DFT results

| Crystal | Symmetry | System | Functional | Remark | Result |
|---|---|---|---|---|---|
| CoCr₄InSe₈ | I-4m2 | Br-on-Se substitution (next to 3 Cr and 1 In), 1 in every 16 substituted | HSE06 | - | electronic density of states near the Fermi level (within about 0.4 eV) 0.107 states/eV per atom; DOS spin polarization near EF 92.43 %; total spin magnetic moment of the cell 20.97 μB; max. atomic spin moment ms 3.670 μB |
| In₂MgRh₃ (10-10) | P-3m1 | 3.9 Å thin film | MACE-MPA-0 (machine-learned potential) | - | surface formation energy 1.54 J/m^2 |
| Ba2MgH6 | Fm-3m | (111) surface, 9.2 Å film | HSE06 | - | calculated smallest valence-to-conduction band gap at the same k-point 3.821 eV |
| CNSc₄Se₂ | P2/m | neutral Sc vacancy defect (next to 2 C and 1 N), 32 atoms per supercell | r2SCAN+SOC | - | electronic density of states near the Fermi level (within about 0.4 eV) 0.163 states/eV per atom |
| CeLi₃Sb₂ (10-10) | P-3m1 | 11.8 Å thin film | PBEsol+SOC | - | surface formation energy 1.01 J/m^2 |
| Au₉Ti | C2/m | - | r2SCAN | - | unit cell dimension a 9.139 Å; cell length b 4.062 Å; cell parameter along the c axis 9.331 Å; ρ_calc 17.46 g/cm^3; mean NN distance 2.844 Å; interaxial angle β in the conventional cell 91.75 degrees |
| LaPd₄Se₂ | P4₂/mnm | - | HISS | - | electronic density of states near the Fermi level (within about 0.4 eV) 0.341 states/eV per atom |
| BaPdBiSb | Cmcm | - | HSE06 | doubtful: it includes the strain energy of another functional's geometry | ΔEf -0.87 eV atom⁻¹ |
| MnSb₃Zr₅ | P6₃/mcm | - | mBEEF | - | electronic density of states near the Fermi level (within about 0.4 eV) 0.713 states/eV per atom; DOS spin polarization near EF -13.36 %; max. atomic spin moment ms 3.493 μB |
| Cu₅PtSc₆ | Cmmm | neutral H interstitial defect, relative to the pure elements, supercell of 36 atoms | PBEsol | - | energy of formation -0.52 eV |
| V5Mo | Cmmm | (100) surface, 6.3 Å film | r2SCAN | - | surface formation energy 2.75 J/m^2 |
| Ca6NiAs2 | P-62m | (10-10) surface, 6.8 Å film | HISS | - | calculated band gap 0.00 eV |
| Co₂CrIn Heusler alloy | - | Ag-on-In substitution, 1 in every 8 substituted | PBEsol | - | electronic density of states near the Fermi level (within about 0.4 eV) 1.231 states/eV per atom; DOS spin polarization near EF 59.07 %; total spin magnetic moment of the cell 23.47 μB; max. atomic spin moment ms 1.690 μB |
| Cd₂K₂O₄Sr (010) | C2/m | 7.4 Å thin film | MACE-MPA-0 (machine-learned potential) | - | surface formation energy 0.60 J/m^2 |
| Cd₅MgTe₆ (010) | Cm | 6.9 Å thin film | BLYP | - | calculated smallest valence-to-conduction band gap at the same k-point 1.776 eV |
| PdAu3Sn6 | P21/c | (001) surface, 14.4 Å film | r2SCAN | doubtful: the cells may differ in a second way, such as a distortion that only some of them made, so their differences needn't come from the stated change | surface formation energy 0.72 J/m^2 |